DFT results

Er$_3$CSe$_2$ [Immm]
functional: r2SCAN meta-GGA
Drude plasma frequency calculated with r2SCAN: 3.97 eV
300 K resistivity of 8-nm-wide square nanowires calculated with the r²SCAN functional: 79.0 micro-ohm cm
phonon-limited resistivity at 77 K from the Ziman formula (r2SCAN): 16.72 micro-ohm cm
Drude scattering time τ at 300 K: 4.11 fs
temperature coefficient of the phonon-limited resistivity at 300 K in r2SCAN: 0.348 % per K
r2SCAN electrical resistivity anisotropy ratio (max/min): 1.78